DFT results

Task: estimate the GGA-PBEsol result for the (001) face of Ti6MoCo5 (Immm) (6.3 Å film).
Answer: avg. NN distance rNN 2.493 Å, slab thickness d between the centres of the outermost atoms 4.264 Å and shortest interatomic distance 2.385 Å

Q: What does HSE give for the (110) face of ytterbium dibromide (Pbcn) (10.1 Å film)?
A: The avg. NN distance rNN is 2.861 Å, the slab thickness d between the centres of the outermost atoms is 8.864 Å and the shortest interatomic distance is 2.811 Å.

Task: estimate the r²SCAN result for the (110) face of NbRu3Ge2 (P4/mmm) (6.3 Å film).
Answer: avg. NN distance rNN 2.580 Å, slab thickness d between the centres of the outermost atoms 4.571 Å and shortest interatomic distance 2.501 Å

Q: What does r²SCAN give for the (110) surface of HfPtCuIn (F-43m) (6.8 Å film)?
A: The avg. NN distance rNN is 2.721 Å, the slab thickness d between the centres of the outermost atoms is 5.055 Å and the shortest interatomic distance is 2.685 Å.

Task: estimate the r²SCAN result for the (100) face of HfTaNb (I4mm) (8.4 Å film).
Answer: avg. NN distance rNN 2.769 Å, slab thickness d between the centres of the outermost atoms 6.608 Å and shortest interatomic distance 2.640 Å

Task: estimate the r²SCAN result for the (110) face of half-Heusler HfRuSb (4.4 Å film).
Answer: avg. NN distance rNN 2.503 Å, slab thickness d between the centres of the outermost atoms 2.462 Å and shortest interatomic distance 2.395 Å

Task: estimate the GGA-PBEsol result for a (001) film of Au5Cu4 (about 7 Å thick, with Zn for the outermost Au).
Answer: avg. NN distance rNN 2.510 Å, distance between the outermost atomic planes 5.025 Å and nearest-neighbour separation between a substitutional atom and the host film 2.487 Å

Task: estimate the r²SCAN result for the (11-20) face of In2AuCoSb2 (R-3m) (8.9 Å film).
Answer: avg. NN distance rNN 2.599 Å, slab thickness d between the centres of the outermost atoms 7.045 Å and shortest interatomic distance 2.500 Å

Task: estimate the r²SCAN result for the (001) face of La3PSe2 (Immm) (19.2 Å film).
Answer: avg. NN distance rNN 2.978 Å, slab thickness d between the centres of the outermost atoms 17.42 Å and shortest interatomic distance 2.847 Å

Q: What does r²SCAN give for the (110) surface of MnAu2Zn (Fm-3m) (6.6 Å film)?
A: The avg. NN distance rNN is 2.730 Å, the slab thickness d between the centres of the outermost atoms is 4.645 Å and the shortest interatomic distance is 2.719 Å.

Q: What does r²SCAN give for the (110) surface of Nb2VMo (Fm-3m) (6.7 Å film)?
A: The avg. NN distance rNN is 2.719 Å, the slab thickness d between the centres of the outermost atoms is 4.467 Å and the shortest interatomic distance is 2.691 Å.

Q: What does r²SCAN give for the (001) surface of Ti2NbCo3 (Imma) (17.6 Å film)?
A: The avg. NN distance rNN is 2.486 Å, the slab thickness d between the centres of the outermost atoms is 16.17 Å and the shortest interatomic distance is 2.374 Å.

Task: estimate the r²SCAN result for the (10-10) face of Ca2Cu3Zn (P63/mmc) (13.8 Å film).
Answer: avg. NN distance rNN 2.669 Å, slab thickness d between the centres of the outermost atoms 12.71 Å and shortest interatomic distance 2.437 Å

Task: estimate the HSE result for the (100) surface of Cd4MnS4Se (I-4) (18.3 Å film).
Answer: avg. NN distance rNN 2.464 Å, slab thickness d between the centres of the outermost atoms 18.01 Å and shortest interatomic distance 2.325 Å

Q: What does HSE give for the (100) face of BaMgO2 (P4/nmm) (11.8 Å film)?
A: The avg. NN distance rNN is 2.162 Å, the slab thickness d between the centres of the outermost atoms is 9.972 Å and the shortest interatomic distance is 1.996 Å.

Q: What does r²SCAN give for the (10-10) face of Cu2FeAlO4 (P-3m1) (7.3 Å film)?
A: The avg. NN distance rNN is 1.850 Å, the slab thickness d between the centres of the outermost atoms is 6.901 Å and the shortest interatomic distance is 1.807 Å.

Q: What does r²SCAN give for the (101) face of Mg4GaSn5 (P4/mmm) (9.9 Å film)?
A: The avg. NN distance rNN is 3.006 Å, the slab thickness d between the centres of the outermost atoms is 9.071 Å and the shortest interatomic distance is 2.899 Å.

Q: What does HSE give for the (100) surface of CaInO2Cl (C2/m) (21.6 Å film)?
A: The avg. NN distance rNN is 2.259 Å, the slab thickness d between the centres of the outermost atoms is 20.20 Å and the shortest interatomic distance is 2.049 Å.

Task: estimate the r²SCAN result for the (11-20) face of HfZr2MoC4 (R3m) (4.8 Å film).
Answer: avg. NN distance rNN 2.157 Å, slab thickness d between the centres of the outermost atoms 3.323 Å and shortest interatomic distance 1.975 Å

Task: estimate the r²SCAN result for the (110) face of BaY4In5 (P4/mmm) (10.7 Å film).
Answer: avg. NN distance rNN 3.250 Å, slab thickness d between the centres of the outermost atoms 9.150 Å and shortest interatomic distance 3.161 Å

Task: estimate the r²SCAN result for the (110) face of VPt4Pd2 (C2/m) (3.5 Å film).
Answer: avg. NN distance rNN 2.432 Å, slab thickness d between the centres of the outermost atoms 2.517 Å and shortest interatomic distance 2.401 Å

Q: What does r²SCAN give for the (100) face of Ir3CuZn4 (I4/mmm) (8.4 Å film)?
A: The avg. NN distance rNN is 2.556 Å, the slab thickness d between the centres of the outermost atoms is 6.871 Å and the shortest interatomic distance is 2.527 Å.

Task: estimate the r²SCAN result for the (110) face of Ru3ZnSi2 (P4/mmm) (8.2 Å film).
Answer: avg. NN distance rNN 2.470 Å, slab thickness d between the centres of the outermost atoms 6.277 Å and shortest interatomic distance 2.414 Å

Task: estimate the r²SCAN result for the (101) surface of Ca3Pd2 (P4/mbm) (14.5 Å film).
Answer: avg. NN distance rNN 2.878 Å, slab thickness d between the centres of the outermost atoms 13.75 Å and shortest interatomic distance 2.734 Å

Task: estimate the GGA-PBEsol result for the (001) face of MnSbTe (P21/c) (8.9 Å film) (remark: doubtful).
Answer: avg. NN distance rNN 2.556 Å, slab thickness d between the centres of the outermost atoms 7.548 Å and shortest interatomic distance 2.489 Å

Task: estimate the r²SCAN result for the (11-20) face of La2Zr3Zn2 (R3m) (12.7 Å film).
Answer: avg. NN distance rNN 2.933 Å, slab thickness d between the centres of the outermost atoms 10.60 Å and shortest interatomic distance 2.679 Å

Q: What does r²SCAN give for the (010) face of trisilver tetroxide (P21/c) (4.6 Å film)?
A: The avg. NN distance rNN is 2.002 Å, the slab thickness d between the centres of the outermost atoms is 3.030 Å and the shortest interatomic distance is 1.991 Å.

Task: estimate the GGA-PBEsol result for a (10-10) film of CaAg2In (about 8 Å thick (on the ordered crystal's own axes), with Cu for the outermost Ag).
Answer: avg. NN distance rNN 2.650 Å, distance between the outermost atomic planes 6.448 Å and nearest-neighbour separation between a substitutional atom and the host film 2.542 Å

Task: estimate the r2SCAN+D3(BJ) result for a sheet of Zr3TaSe8 (C2/m) (2 layers).
Answer: avg. NN distance rNN 2.643 Å, distance between the outermost atomic planes 9.441 Å and average spacing between adjacent layers 6.210 Å

Q: What does r²SCAN give for the (100) face of Pd8CuIn2 (C2/m) (20.0 Å film)?
A: The avg. NN distance rNN is 2.669 Å, the slab thickness d between the centres of the outermost atoms is 18.96 Å and the shortest interatomic distance is 2.611 Å.

Q: What does GGA-PBEsol give for a (010) film of K2N2Cl (about 8 Å thick (on the ordered crystal's own axes), with Rb for the outermost K)?
A: The avg. NN distance rNN is 2.173 Å, the distance between the outermost atomic planes is 6.595 Å and the nearest-neighbour separation between a substitutional atom and the host film is 2.798 Å.

Task: estimate the r²SCAN result for the (101) face of Ir2Ni (I4/mmm) (10.4 Å film).
Answer: avg. NN distance rNN 2.534 Å, slab thickness d between the centres of the outermost atoms 9.323 Å and shortest interatomic distance 2.490 Å